Computed values

compound; space group; functional; mean nearest-neighbor distance dNN(Sn) [Å]
CGe4Si4Sn; P1; r²SCAN; 2.273
NiPbSn2Sr; Imm2; r²SCAN; 2.535
F8Sn2Zr; C2/m; rev-vdW-DF2; 2.167
CSi5Sn6; Cm; r²SCAN; 2.428